Simulation summary

HSE06 gives Mg2Pb4S3Se3 (Cm) (remark: without LO-TO splitting) a maximum zone-center phonon frequency (no LO-TO splitting) of 261 cm^-1.